Simulation summary

transition state of the gas-phase protolysis Pt(MeCp)(CH3)2(NH2) + NH3 → Pt(MeCp)(CH3)(NH2)2 + CH4, singlet-state reaction / ωB97X-D3(BJ) / r_Pt–C (breaking bond) 2.34 Å / Mayer bond order for the Pt-C bond being cleaved 0.45 / r_H–N (breaking bond) 1.39 Å / Mayer bond order for the H-N bond being cleaved 0.31 / d(Pt–N) of the forming bond 2.08 Å / Mayer bond order of the forming Pt-N bond 0.65
surface reaction CH₃CH₂I* → CH₂CH₂I* + H* over Ru(0001) in the presence of 2.5 adsorbed acac groups per nm², 1.59 nm² cell, acac: acetylacetonate / harmonic transition-state theory on RPBE//rev-vdW-DF2 (remark: the barrier may be too high, as the path starts above the reactants' lowest state; the reactant is unbound in this method, so this means little) / lg(k_fwd/s⁻¹) at 200 °C 3.9 / lg(k_fwd/s⁻¹) at 300 °C 5.3 / lg(k_fwd/s⁻¹) at 400 °C 6.3